Calculated properties

With B3LYP-D4/C-PCM, we obtain for the first transition state (TS1) in the aqueous reaction of H2O with GeH2(SiH3)-SiH3 (SiGe model cluster, Ge-Si bond cleavage) (3 further explicit waters, in pure water, direct path with no adduct; at this point: Ge-O forms and Ge-Si breaks) a germanium–silicon separation along the bond to the leaving group of 3.351 Å, an imaginary frequency magnitude of 197 cm^-1, a bond-forming Ge–O distance of 1.980 Å and an angle between the incoming and leaving groups at the reaction center of 155 deg.
With binary-encounter-Bethe (BEB) theory on Hartree-Fock orbitals with an ωB97M-V threshold, we obtain for gaseous InHEt (name: ethylhydridoindium) (remark: not checked against measurements) a total electron-impact ionization cross section at 50 eV of 10.2 Å², a total electron-impact ionization cross section at 70 eV of 10.6 Å², a total electron-impact ionization cross section at 100 eV of 10.2 Å², a total electron-impact ionization cross section at 200 eV of 8.08 Å², a total electron-impact ionization cross section at 500 eV of 4.83 Å² and a total electron-impact ionization cross section at 1000 eV of 2.97 Å².
Calculations on dissociation of H from adsorbed AlH3(N(CH3)3), leaving AlH2(N(CH3)3)* with H* also adsorbed, at Cu(111) with harmonic transition-state theory on rev-vdW-DF2 (remark: this method missed its lab check on barriers; it probably has a faster way to split) yield a log10(k1/s⁻¹), forward step, T = 200 °C of 12.6, a log10(k1/s⁻¹), forward step, T = 300 °C of 12.7, a log10(k1/s⁻¹), forward step, T = 400 °C of 12.8, a common logarithm of the rate constant of the back reaction in s⁻¹ per site, at 300 °C and unit coverages of 11.6 and a log10 of the fraction of gas-phase collisions with the surface that lead to reaction at 300 °C of 0.0.
With LAK on r2SCAN geometries, we obtain for ZnO (hexagonal, P63mc) with 2.78% S occupancy on the O site (1.2×10²¹ cm⁻³) (periodic dopants in charge state q = 0, undoped lattice parameters from r2SCAN, w/o SOC) (remark: not checked against measurements) a change in VBM energy due to doping, with the host atom cores as reference of 0.087 eV, an unfolded spectral weight of the valence band maximum of 83 %, a proportion of the VBM wavefunction residing on S of 7.1 %, a ΔEC on doping (host-core aligned) of 0.103 eV, a spectral weight retained by the conduction band edge of 97 % and a S character of the CBM of 1.3 %.
With LAK with a full core hole on r2SCAN geometries, we obtain for an O atom (neighbours Ga at 1.85 Å (which has 4 O), Ga at 1.89 Å (4 O), Zn at 1.98 Å (4 O)) in amorphous mixed oxide of indium, gallium and zinc in the atomic proportions 1:3:2 (defect-free, melt-quenched sample 1, broadened by 1 eV, energy scale aligned to the experimental peak of ZnO) (remark: not checked against measurements; a learned potential made the glass) an O K-edge absorption cross section at the 1st of 3 peaks of 1.44 Mb, an O K-edge XAS intensity at the top of peak 2 of 3 (as a cross section) of 0.53 Mb and an absolute height of the 3rd of 3 oxygen K-edge absorption peaks of 0.36 Mb.
Calculations on the Σ9 (221)[1-10] symmetric tilt grain boundary in diamond-cubic Ge with HSE06 hybrid DFT (remark: not checked against measurements) yield an excess energy of the grain boundary per unit area of 0.184 J/m^2.
With ωB97M-V/SMD//B3LYP-D4, we obtain for the first intermediate in the aqueous cleavage of the Si-O bond of Si(OSiH3)2(OH)-OSiH3 (a cluster model of SiO2) by H3PO4 with H3O⁺ (3 further explicit waters, etchant at 1 mol/L, its parts already together, associative path; at this point: adduct) a Wiberg bond order between the central Si and the leaving O of 0.70, a charge of the central Si in Knizia's intrinsic atomic orbital scheme of 1.87 e and a leaving O atom charge (IAO) of -1.01 e.
Calculations on gaseous TiCl3(StBu)⁻ (doublet, anion of: (tert-butanethiolato)trichlorotitanium) with ωB97X-D3(BJ) yield a most positive spin population of an individual chlorine atom from Hirshfeld analysis of 0.04 and a Hirshfeld spin population on the tert-butanethiolato ligand of 0.04.